formula & space group & case & functional & result \\
\hline
rhombohedral Cu3PO4F3 & R3 & constrained to the Sn3PO4F3 lattice & GGA-PBE & mean nearest-neighbour distance 1.743 Å; mean bond length between the Cu site and its 4 nearest neighbours 2.003 Å \\
monoclinic ordered Hf0.375Zr0.375Ti0.25O2 & C2 & +1% biaxial strain in (010), no Poisson relaxation & GGA-PBEsol & computed bandgap 3.26 eV \\
Hf2CN & R-3m & +1% uniaxial strain along [100] & rSCAN & computed bandgap 0.00 eV \\
InGaAlP3 & Imm2 & - & HSE06@PBE & computed bandgap 2.21 eV \\
trigonal ordered GaP0.5Sb0.5 & P3m1 & - & revTPSS & heat of formation -0.15 eV atom⁻¹ \\
rhombohedral In2S3 & R-3m & - & PET-MAD-S 1.6+D3(BJ) (machine-learned potential) & wavenumber of the lowest-lying optical phonon at the Brillouin zone centre (negative if imaginary) -97.44 cm-1 \\
orthorhombic MgEuPb & Pnma & - & PBE+U & cell length a 8.193 Å; lattice constant b 4.974 Å; c lattice constant 8.946 Å \\
tetragonal ScAlO3 & I4/mcm & - & SevenNet-l3i5 (machine-learned potential) & heat of formation -3.07 eV atom⁻¹ \\